First-principles data

Crystal	System	Theory	Remark	ω_harm [1/cm]
α-cristobalite SiO2(101) with 4.9 single silanols per nm²	band of the Si-O stretch of O bonded to Hf and Si (mixed with the Hf-O stretch of O bonded to Hf and Si; the higher in wavenumber of 2 such; one mode per cell) at the reacting site after the step Hf-O-H* + SiMe3(NMe2) → Hf-O-SiMe3* + HNMe2 (earlier: HfCl4 binds at O-H and loses Cl as HCl, then H2O replaces the grafted group's Cl with OH, releasing HCl (three times)), 1.6 nm² cell	rev-vdW-DF2	such values missed their lab check in r2SCAN+rVV10; another conformer than in r2SCAN+rVV10; the product may have lower forms	1031